Crystal, Case, Functional, Remark, Result
V_N near the Al2O3/GaN(0001) interface, "1.5 Å into the GaN from interface 1, the Ga face, (0001), of GaN against Al2O3", TASK, one site in one model; the defect moves or rebonds away from this site; includes a wider rearrangement of the stack; a lower state of another sort isn't counted; the same calculation in HSE06 missed its lab check, +3/+1 trap level above the GaN valence band edge 0.99 eV
Ga-site vacancy close to the interface of SiO2 on the polar GaN faces, "3.9 Å into the GaN from interface 2, the N face, (000-1), of GaN against SiO2, at a site bonded to 4 N", TASK, one site in one model; the defect moves or rebonds away from this site; not converged with the cell's size; an unsure charge correction; the same calculation in HSE06 missed its lab check, +3/0 trap level above the GaN valence band edge 0.49 eV